First-principles data

1. rhombohedral ordered Mg₀.₂₅Hg₀.₇₅S (R3m), +4.5% (112̄0) biaxial strain: SevenNet-0 (machine-learned potential) strain energy 23.66 meV per atom, average in-plane stress (σ_xx + σ_yy)/2 (tensile > 0) 3.307 GPa
2. In4Al2N3Sb3 (P3m1): revTPSS electronic DOS in a window of about ±0.4 eV centered on the Fermi energy 0.322 states/eV per atom